DFT results

| formula | case | functional | net unpaired spin inside the atomic Voronoi polyhedron [electrons] |
|---|---|---|---|
| diamond cubic Si | point defect Feᵢ, charge 0, spin 1, about Td symmetry, nucleus: Si with 4 Si at 2.36 Å, 5.94 Å from the atom with the most spin, mean of 12 alike | DFT-HSE06 | 0.000 |